{"compound": "pristine (0001) facet of α-phase Al2O3", "system": "N atom (bonded to N, and to Al of the surface) of intact adsorbed N2, surface concentration Γ = 0.73 nm⁻²", "method": "r2SCAN+rVV10", "d(N–N) [Å]": 1.09, "N–Al(surf) bond length [Å]": 2.12, "height above the topmost non-hydrogen atom of the adsorbate-free surface [Å]": 2.3}
{"compound": "alpha-GaN", "system": "native nitrogen interstitial, charge state 0, Cs symmetry", "method": "PBEsol at r2SCAN's lattice", "N–N bond length at the defect [Å]": 1.348}
{"compound": "uncovered (111) face of CoSi2 with a terminal silicon–cobalt–silicon trilayer", "system": "N atom (bonded to N) of intact adsorbed N2, surface concentration Γ = 0.91 nm⁻²", "method": "r2SCAN+rVV10", "d(N–N) [Å]": 1.11, "height above the topmost non-hydrogen atom of the adsorbate-free surface [Å]": 2.7}
{"compound": "clean (0001) surface of ruthenium", "system": "N atom (bonded to N, and to Ru of the surface) of intact adsorbed N2, surface concentration Γ = 0.99 nm⁻²", "method": "r2SCAN+rVV10", "d(N–N) [Å]": 1.11, "N–Ru(surf) bond length [Å]": 1.97, "height above the topmost non-hydrogen atom of the adsorbate-free surface [Å]": 2.1}
{"compound": "HfZrO4", "space_group": "Pc", "system": "N on O's site next to N on O's site, polar orthorhombic phase, Hf and Zr in alternate (001) planes, charge +4, at a 4-fold site of O, C1 symmetry", "method": "PBEsol at r2SCAN's lattice", "N–N bond length at the defect [Å]": 1.133}
{"compound": "InGaZnO4", "space_group": "#10", "system": "nitrogen–nitrogen complex (N_{O}–N_{O}), row-ordered Ga/Zn, charge state +3, C1 symmetry", "method": "HSE06 at r2SCAN's lattice", "remark": "further local modes may be missing", "N–N bond length at the defect [Å]": 1.166}
{"compound": "bare NiAl(110)", "system": "N atom (bonded to N and O, and to Ni of the surface) of intact adsorbed N2O, coverage 1.08 per nm²", "method": "r2SCAN+rVV10", "remark": "at best metastable, as a reacted form is lower", "d(N–N) [Å]": 1.29, "d_N-O [Å]": 1.37, "N–Ni(surf) bond length [Å]": 2.06, "height above the topmost non-hydrogen atom of the adsorbate-free surface [Å]": 1.7}
{"compound": "gaseous nitrogen (N2)", "system": "N atom (bonded to N; one of 2 alike), free molecule", "method": "r2SCAN+rVV10", "d(N–N) [Å]": 1.09}
{"compound": "pristine (010) facet of Pnma NiSi (smallest lattice constant b)", "system": "N atom (bonded to N, and to Ni of the surface) of intact adsorbed N2, surface concentration Γ = 0.89 nm⁻²", "method": "r2SCAN+rVV10", "remark": "the thin slab distorts; the surface is metastable, as it has a lower form", "d(N–N) [Å]": 1.10, "N–Ni(surf) bond length [Å]": 1.87, "height above the topmost non-hydrogen atom of the adsorbate-free surface [Å]": 2.0}
{"compound": "pristine C54 TiSi2(001)", "system": "N atom (in N2; bonded to N, and to Ti of the surface) of reacted N2O (split into N2 (on Ti) and O (on Si and Ti)), surface concentration Γ = 0.64 nm⁻²", "method": "r2SCAN+rVV10", "remark": "the thin slab distorts; the surface is metastable, as it has a lower form; other products may be lower", "d(N–N) [Å]": 1.11, "N–Ti(surf) bond length [Å]": 2.13, "height above the topmost non-hydrogen atom of the adsorbate-free surface [Å]": 2.1}
{"compound": "clean (110)-oriented RuAl surface", "system": "N atom (bonded to N, and to Ru of the surface) of intact adsorbed N2, surface concentration Γ = 1.00 nm⁻²", "method": "r2SCAN+rVV10", "d(N–N) [Å]": 1.11, "N–Ru(surf) bond length [Å]": 1.97, "height above the topmost non-hydrogen atom of the adsorbate-free surface [Å]": 2.1}
{"compound": "(111) surface of iridium with 25% of its fcc hollows occupied by oxygen in a 2×2 superstructure", "system": "N atom (bonded to N and C) of intact adsorbed benzotriazole, surface concentration Γ = 0.98 nm⁻²", "method": "r2SCAN+rVV10", "d(N–N) [Å]": 1.30, "d_N-C [Å]": 1.36, "height above the topmost non-hydrogen atom of the adsorbate-free surface [Å]": 1.6}
{"compound": "β-Si3N4", "space_group": "#176", "system": "antisite nitrogen on the silicon sublattice, q = -3, point group C1", "method": "HSE06 at r2SCAN's lattice", "remark": "further local modes may be missing", "nitrogen–nitrogen bond distance (shortest in the defect centre) [Å]": 1.475}
{"compound": "clean (100)-oriented TiN surface", "system": "N atom (in N2; bonded to N, and to Ti of the surface) of reacted N2O (split into N2 (on Ti) and O (on Ti)), surface concentration Γ = 0.86 nm⁻²", "method": "r2SCAN+rVV10", "remark": "other products may be lower", "d(N–N) [Å]": 1.10, "N–Ti(surf) bond length [Å]": 2.21, "height above the topmost non-hydrogen atom of the adsorbate-free surface [Å]": 2.1}
{"compound": "α-cristobalite SiO2(101) with 4.9 single silanols per nm²", "system": "N atom (in a molecule with no bond to the surface; bonded to N and C; accepting an H bond from O) of intact adsorbed benzotriazole, coverage 0.61 per nm²", "method": "r2SCAN+rVV10", "d(N–N) [Å]": 1.30, "d_N-C [Å]": 1.37, "r(H···A) as hydrogen-bond acceptor from O–H [Å]": 1.69, "height above the topmost non-hydrogen atom of the adsorbate-free surface [Å]": 1.6}
{"compound": "bare Mo(110)", "system": "N atom (in N2; bonded to N, and to 3 Mo of the surface; one of 2 alike) of reacted N2O (split into N2 (on Mo) and O (on Mo)), coverage 0.89 per nm²", "method": "r2SCAN+rVV10", "remark": "other products may be lower", "d(N–N) [Å]": 1.31, "shortest N–Mo bond length to the surface [Å]": 2.10, "d_max(N–Mo_surf) [Å]": 2.22, "height above the topmost non-hydrogen atom of the adsorbate-free surface [Å]": 1.4}
{"compound": "OH-terminated amorphous HfO2 (6.7 OH nm⁻²)", "system": "N atom (bonded to N and C, and to Hf of the surface) of intact adsorbed benzotriazole, surface concentration Γ = 0.84 nm⁻²", "method": "r2SCAN+rVV10", "remark": "one small patch, and a learned potential made the glass", "d(N–N) [Å]": 1.30, "d_N-C [Å]": 1.37, "N–Hf(surf) bond length [Å]": 2.59, "height above the topmost non-hydrogen atom of the adsorbate-free surface [Å]": -1.5}